{"compound": "rhombohedral Sb2Te3", "space_group": "R-3m", "system": "I on Te's site, on the 6c site with 3 Sb neighbours at a mean 3.00 Å", "method": "hybrid DFT (HSE06)", "nearest-neighbor I-Sb distance (charge state +1) [Å]": 3.23, "iodine displacement from the lattice site in the +1 charge state [Å]": 0.05}